Simulation summary

At the LDA level, Si5C3Sn2 (Cm) shows a formation energy of 0.3 eV/atom.
According to PBE, cubic Zr4CN3 (Pm-3m, #221) (remark: doubtful) has a density of states within about 0.4 eV of the Fermi level of 0.297 states/eV per atom.